## m-O₂Zr, H–Al defect pair (Hᵢ–Al_Zr), charge +1, spin 1/2, about C1 symmetry, nucleus: Zr with 7 O at 2.02 to 2.33 Å, 2.14 Å from the atom with the most spin
DD-PBE0 on HSE06 geometries results
remark: a lower, rearranged state exists
⁹¹Zr nuclear quadrupole coupling constant (NQCC): -27.6 MHz
Voronoi spin population of the atom: -0.016 electrons